Computed values

[r2SCAN on HSE06 geometries] 4H-SiC, defect pair of a B substitutional on C and a vanadium substitutional on Si, 4H polytype, charge -1, spin 1/2, on the quasi-cubic site of C and the quasi-cubic site of Si, about Cs symmetry, nucleus: Si with 4 C at 1.86 to 1.89 Å, 3.11 Å from the atom with the most spin, mean of 2 alike (remark: a mean over unlike nuclei or directions; sensitive to the k-mesh; the isotropic part lacks core polarization): ²⁹Si a_iso = -39.9 MHz, anisotropic ²⁹Si hyperfine constant b (A∥ = a + 2b) = -1.64 MHz
[r2SCAN on HSE06 geometries] corundum (Al₂O₃), defect pair of a Ca substitutional on Al and a Si substitutional on Al, charge +1, spin 1/2, about C1 symmetry, nucleus: Si with 6 O at 1.80 to 1.84 Å, part of the defect, 5.28 Å from the atom with the most spin (remark: the isotropic part lacks core polarization): ²⁹Si a_iso = 0.50 MHz, anisotropic ²⁹Si hyperfine constant b (A∥ = a + 2b) = -0.14 MHz
[r2SCAN on HSE06 geometries] α-quartz SiO₂ (space group P3₂21, no. 154), defect pair of an Al substitutional on Si and a Zr substitutional on Si, charge 0, spin 1/2, about C1 symmetry, nucleus: Si with 4 O at 1.60 to 1.62 Å, 5.45 Å from the atom with the most spin (remark: HSE06, which gave the structure, may spread the hole too far; the isotropic part lacks core polarization): ²⁹Si a_iso = 1.08 MHz, anisotropic ²⁹Si hyperfine constant b (A∥ = a + 2b) = -0.26 MHz
[DD-PBE0 on HSE06 geometries] m-ZrO₂, defect pair of a Si substitutional on Zr and interstitial O, charge +1, spin 1/2, about C1 symmetry, nucleus: Si with 6 O at 1.73 to 1.87 Å, part of the defect, 1.85 Å from the atom with the most spin (remark: the isotropic part lacks core polarization): ²⁹Si a_iso = 15.7 MHz, anisotropic ²⁹Si hyperfine constant b (A∥ = a + 2b) = -0.45 MHz